{"formula": "(111)-oriented strontium fluoride surface", "sg": "Fm-3m", "case": "C1-type slab 16.7 Å thick relaxed in 1×1, split between atomic planes 1.67 Å apart, F-terminated on both faces, the Sr lying 0.80 Å below the topmost atom", "xc": "r²SCAN", "outward displacement from the ideal bulk position [Å]": -0.01, "in-plane displacement from the bulk position [Å]": 0.00, "q_Bader [e]": 1.72, "minimum Sr-F distance [Å]": 2.479}
{"formula": "monoclinic zirconia", "case": "Mn_Zr center, charge +1, spin 2, about C1 symmetry, nucleus: Zr with 7 O at 2.04 to 2.28 Å, 3.14 Å from the atom with the most spin", "xc": "HSE", "remark": "not checked against measurements", "⁹¹Zr quadrupole coupling constant C_Q [MHz]": -21.8, "quadrupole asymmetry parameter": 0.23}
{"formula": "indium dangling bond with two P neighbours and one O neighbour plus an added F atom, near an Al2O3/InP(001) (In-terminated) interface", "case": "0.4 Å beneath interface 1 in InP, upper cation-terminated (001) InP–Al2O3 interface", "xc": "r²SCAN", "remark": "one site in one model; shallow levels aren't counted; a lower structure may be missing; the passivant also bonds to other atoms", "stable charge state across the InP band gap [e]": 0.00}
{"formula": "molybdenum disilicide", "sg": "I4/mmm", "case": "Cr_Si center", "xc": "RPBE on r²SCAN geometries", "remark": "not checked against measurements; may not be converged with the cell's size", "heat of solution of chromium (references: bulk Cr and bulk Si) [eV]": 2.25}
{"formula": "gas-phase ligand exchange Al(CH3CH(CH3)O)(CH3)2 + GeH4 → AlH(CH3)2 + GeH3OCH(CH3)2", "xc": "ωB97M-V//ωB97X-D3(BJ)", "remark": "not checked against measurements; the saddle lies below the separated products", "ΔH‡ (298 K, singlet path, vs. separated reactants) [kJ mol⁻¹]": 44.3}
{"formula": "cleavage of the Si-O bond of Si(OH)2-O by H3PO4 with H3O⁺ in aqueous solution, ring Si(OH)2O(SiH2O)2 (cluster model of strained SiO2)", "case": "associative mechanism, 3 additional explicit waters, preformed etchant complex at 1 mol/L", "xc": "r²SCAN-D4/SMD//B3LYP-D4", "remark": "this method missed its lab check", "reactant-complex free energy at 25 °C, referenced to the free reactants [kJ mol⁻¹]": 26.3, "ΔG‡(TS1) vs. separated reactants (Si–O formation, 25 °C) [kJ mol⁻¹]": 63.9, "G(first intermediate, adduct) − G(separated reactants) at 25 °C [kJ mol⁻¹]": 51.1, "G_rel of the 2nd TS (2 H transfers, T = 25 °C, zero at isolated reactants) [kJ mol⁻¹]": 59.1, "ΔG(separated reactants → adduct Int2) at 25 °C [kJ mol⁻¹]": 57.4, "free energy of TS3 with respect to the isolated reactants at 25 °C for Si–O bond cleavage with 2 hydrogen transfers [kJ mol⁻¹]": 64.6}
{"formula": "monoanion [Ba(C6H5O7)(H2O)5]⁻ in water solution", "case": "distorted dodecahedral, singlet, ligand bound by 1 alcohol OH and 2 carboxyl O, protonated at coordinated alcohol O; ligand, in any protonation state: citrate", "xc": "ωB97M-V/SMD//B3LYP-D4 with no outer waters", "highest occupied orbital eigenvalue ε_H [eV]": -9.386, "lowest unoccupied molecular orbital (LUMO) energy (state may be diffuse) [eV]": 0.347, "continuum solvation energy [kJ mol⁻¹]": -577.7, "dipole moment μ about the centre of mass [D]": 39.42}
{"formula": "diamond cubic silicon", "sg": "Fd-3m", "case": "Se_Si-F_i pair, charge 0, spin 1/2, about Cs symmetry, nucleus: Si with 4 Si at 2.34 to 2.36 Å, 5.79 Å from the atom with the most spin, mean of 2 alike", "xc": "HSE", "remark": "probably depends on the cell's size; sensitive to the k-mesh", "site spin magnetisation (Voronoi-cell integration) [electrons]": 0.004, "s-orbital spin population in the atom's PAW sphere [electrons]": 0.002, "spin-up minus spin-down p occupation in the atom's PAW sphere [electrons]": 0.001}
{"formula": "α-quartz germanium dioxide", "sg": "P3121", "case": "V_O center, total magnetization (μB): 1 for q = +1, 0 for q = 0, metastable minimum for q = 0", "xc": "DD-r²SCAN", "remark": "one charge is never the lowest (negative U); such values missed their lab check", "vertical emission energy for radiative electron capture at charge state +1 [eV]": 1.31, "E_opt (vertical), electron photoionization to the conduction band from charge 0 [eV]": 4.21, "E_em^vert (h⁺ capture, initial q = 0) [eV]": 3.61, "Franck-Condon photoionization energy for hole release from charge +1 [eV]": 6.52}
{"formula": "hafnium oxide", "case": "struck O lattice atom, baddeleyite-type P2_1/c (a < b < c, β = 99°), 4-fold coordinated by Hf, 192 atoms, T = 0 K, PKA direction [1 0.58 -0.25], 31° from the direction toward a bonded neighbour, passing 1.0 Å from the O atom 2.8 Å ahead", "xc": "r²SCAN molecular dynamics", "remark": "not checked against measurements", "stored energy of the relaxed damage for a recoil energy of 35.7 eV [eV]": 5.34}
{"formula": "SiH2Cl2* → SiHCl2* + H* on Si-terminated IrSi(011) (b < a < c) with 19.1 Ir nm⁻² preadsorbed", "case": "cell cross-section 1.57 nm^2", "xc": "r²SCAN+rVV10//rev-vdW-DF2", "remark": "not checked against measurements; the surface itself rearranges; it may split as it lands; an adsorbed state may be short-lived", "surface reaction energy ΔE, each adsorbate in its own cell [eV]": -2.12}
{"formula": "wurtzite-type Ga0.67Sc0.33N(0001) capacitor with Al-terminated IrAl(001) electrodes at zero bias", "case": "8 cation layers, chemically ordered alloy with zigzag chains of the minority cation, CsCl-structured IrAl strained to fit the film, sharp single-domain model, layers numbered in the direction of the polarization", "xc": "r²SCAN+rVV10", "remark": "not checked against measurements", "DOS(E_F) of cation plane 1 [per eV per cation]": 0.057, "DOS(E_F) of cation plane 2 [per eV per cation]": 0.0033, "DOS(E_F) of cation plane 3 [per eV per cation]": 0.0010, "DOS(E_F) of cation plane 4 [per eV per cation]": 0.00020, "DOS(E_F) of cation plane 5 [per eV per cation]": 0.00014, "DOS(E_F) of cation plane 6 [per eV per cation]": 0.0011}
{"formula": "amorphous In-Ga-Zn-O (In:Ga:Zn = 2:1:2)", "case": "Zn atom (bonded to 4 O at 1.89 to 1.99 Å), defect-free, melt-quenched sample 7", "xc": "LAK on r²SCAN geometries", "remark": "such values missed their lab check; a learned potential made the glass", "zinc-67 quadrupolar coupling C_Q [MHz]": -15.9}
{"formula": "indium zinc oxide (amorphous, 2 In per 1 Zn)", "case": "H atom (of a hydroxyl; nearest O at 1.027 and 1.55 Å; its O has In at 2.20 Å (which has 5 O), In at 2.32 Å (6 O), In at 2.41 Å (6 O)) at an O vacancy holding two H (charge +2; as one H on metal and a hydroxyl; the missing O was bonded to 2 In and 2 Zn; nearest metals Zn at 2.2 Å, In at 2.2 Å, Zn at 2.3 Å, In at 2.6 Å and In at 2.9 Å)", "xc": "LAK on r²SCAN geometries", "remark": "such values missed their lab check, which had only other elements; a learned potential made the glass; includes a lasting rearrangement of the glass", "electric quadrupole coupling constant C_Q of the ²H nucleus [MHz]": 0.135, "η (EFG)": 0.11}
{"formula": "β-ZrF4(100) with one added ZrF4 unit", "case": "reaction ZrBr3* + F* + HBr(g) → ZrBr4* + HF(g) at the added Zr atom (originally bonded to 6 F), 1.54 nm² cell", "xc": "HSE06-D3(BJ)//r²SCAN+rVV10", "remark": "not checked against measurements; a state may be metastable", "reaction energy of the ligand uptake step [eV]": 0.32}
{"formula": "amorphous In-Ga-Zn-O (In:Ga:Zn = 10:1:1)", "case": "O atom (bonded to 2 In and 1 Ga; to 3 In and 1 Ga without the defect; 2.37 Å from the defect) at an O vacancy (charge +2; the missing O was bonded to 2 In and 1 Ga; nearest metals Ga at 2.1 Å, In at 2.4 Å, In at 2.4 Å, Zn at 2.9 Å and In at 3.5 Å)", "xc": "HSE06 on r²SCAN geometries", "remark": "such values missed their lab check; a learned potential made the glass", "C_Q(¹⁷O) [MHz]": 5.08}
{"formula": "elementary step RhO(CH2CHCHCH2)* + * → Rh(CH2CHCHCH2)* + O* on Rh(100)", "xc": "harmonic transition-state theory on RPBE//rev-vdW-DF2", "log₁₀ of the forward rate constant k_f (s⁻¹) at 200 °C": 12.2, "log₁₀ of the forward rate constant k_f (s⁻¹) at 300 °C": 12.4, "log₁₀ of the forward rate constant k_f (s⁻¹) at 400 °C": 12.5, "lg(k_rev/s⁻¹) at 300 °C, site-normalised, unit coverages": 10.2}
{"formula": "protolytic ligand substitution of AlH(CH3)2(g) with (CH3)2NNH2(g) that produces Al(CH3N(CH3)NH)(CH3)2(g) and releases H2(g)", "xc": "ωB97X-D3(BJ)", "ΔS‡(298 K, 1 bar) relative to separated reactants on the singlet surface [J/(mol K)]": -181.9, "ΔZPE‡ (singlet, relative to separated reactants) [kJ mol⁻¹]": -4.0}
{"formula": "2H-molybdenum disulfide", "sg": "P63/mmc", "case": "C_S-C_S pair, 2H, exp. lattice constants, q = 0, D_3h defect symmetry", "xc": "RPBE", "bond length r(C–C) in the defect center [Å]": 1.732}
{"formula": "zinc oxide", "sg": "P63mc", "case": "wurtzite, uniaxial compression along [2-1-10], all other stress components relaxed", "xc": "r²SCAN", "deformation energy (12% compressive strain) [meV per atom]": 75.6}
{"formula": "gallium zinc oxide (amorphous, 1 Ga per 1 Zn)", "case": "O atom (bonded to 2 Ga and 1 Zn; 2.78 Å from the defect) at an O vacancy holding one H (charge +1; as H on metal; the missing O was bonded to 2 Ga and 1 Zn; nearest metals Ga at 1.8 Å, Ga at 1.9 Å, Zn at 2.6 Å, Zn at 2.9 Å and Ga at 3.3 Å)", "xc": "HSE06 on r²SCAN geometries", "remark": "such values missed their lab check; a learned potential made the glass", "C_Q(¹⁷O) [MHz]": 4.20}
{"formula": "ordered Ga0.875Al0.125As", "sg": "F-43m", "case": "Pt_i center, chemically ordered alloy", "xc": "HSE", "remark": "a lower state may be missing; a further charge may be stable; this method missed its lab check", "upper limit of the stable charge-state range [e]": 1, "q_min (lowest stable charge state) [e]": 0.00}
{"formula": "polar orthorhombic ZrO2 (space group Pca2_1) with 3.12% of the cations replaced by Sc and 3.12% by V", "case": "σ = 0, one Zr30ScVO64 SQS supercell, coherent polarization reversal with polar/spacer layer exchange", "xc": "HSE06 on r²SCAN+rVV10 geometries", "calculated band gap E_g (at the transition state) [eV]": 3.59}
{"formula": "In2O3 (Ia-3) with Mo on 1.56% of the In sites (4.8×10²⁰ cm⁻³)", "case": "periodic array of neutral dopants, site beside 6 O, at the undoped r2SCAN lattice, site symmetry -3, no spin-orbit coupling", "xc": "r²SCAN", "remark": "the same calculation in HSE06 missed its lab check; another form is close in energy, and other methods may prefer it; dopant states pin the Fermi level, so the carrier count is an estimate", "calculated change in the gap between the host-like VBM and CBM on doping [eV]": 0.041}